| crystal | symmetry | system | functional | remark | result |
|---|---|---|---|---|---|
| orthorhombic perovskite BaTiO3 | - | La atom occupying a Ba lattice site, in the growth that favours it most | r²SCAN with HSE06 band edges | further charges may be stable; By its imaginary polar vibration the perfect crystal would distort at 0 K, and these numbers are for the undistorted form | formation energy with Fermi level in mid gap -1.42 eV |
| FeRuAl2 | I4/mmm | - | r2SCAN meta-GGA | - | electrons per atom (filled shells, Fe 3d) 6.8; band centre from the Fermi level (filled shells, Fe 3d) -2.51 eV; electrons per atom (filled shells, Ru 4d) 7.7; band centre from the Fermi level (filled shells, Ru 4d) -2.48 eV; electrons per atom (filled shells, Al 3p) 2.2; band centre from the Fermi level (filled shells, Al 3p) -4.02 eV |
| CuGa0.125B0.875Se2 | I-42d | disordered solid solution | HSE06 hybrid DFT | - | calculated gap bowing 0.15 eV |
| ThB2O5 | C2/c | at 300 K | r2SCAN meta-GGA | - | frequency below which heat is carried in 100 nm grains (90%) 241 cm-1 |
| HfCoNiSn | F-43m | - | r²SCAN + spin-orbit coupling | - | magnetic anisotropy constant -0.11 MJ/m³; magnetic anisotropy energy -0.041 meV per magnetic atom |
| Zn4B6O12Se | I-43m | holes | HSE06 + spin-orbit coupling | - | highest power factor over relaxation time (300 K) 16 ×10¹⁰ W/(m K² s); highest power factor over relaxation time (600 K) 21 ×10¹⁰ W/(m K² s); highest power factor over relaxation time (900 K) 20 ×10¹⁰ W/(m K² s) |
| SrAuSn2 | P2_1/m | - | r2SCAN meta-GGA | - | quadrupole coupling size (Au) 129 MHz; highest NQR line (Au) 64.6 MHz |
| CuIn5 | P4/mmm | - | r2SCAN meta-GGA | - | energy above hull 92 meV/atom |
| BiBO3 | P21/c | Pb on Bi's site, in the growth that favours it most | r²SCAN with HSE06 band edges | - | formation energy with Fermi level at valence band top (charge +1) 0.38 eV |
| wolframite-type InVO4 | P2/c | Mg atom occupying an In lattice site, in the growth that favours it most | r²SCAN with HSE06 band edges | - | formation energy with Fermi level in mid gap 1.18 eV |
| CdC7H2O6·3H2O | P1 | holes | HSE06 + spin-orbit coupling | - | highest power factor over relaxation time (300 K) 6.1 ×10¹⁰ W/(m K² s); highest power factor over relaxation time (600 K) 7.5 ×10¹⁰ W/(m K² s); highest power factor over relaxation time (900 K) 8.1 ×10¹⁰ W/(m K² s) |
| LiBaGe2 | Pnma | - | HSE06 + spin-orbit coupling | - | undoped Seebeck coefficient (600 K) 2 μV/K |